Computed values

crystal & symmetry & method & elastic modulus c44 [GPa] & elastic modulus c55 [GPa] & elastic modulus c66 [GPa] \\
\hline
MnUSe3 & Cmcm & DFT (r2SCAN) & 31.1 & 37.4 & 31.1 \\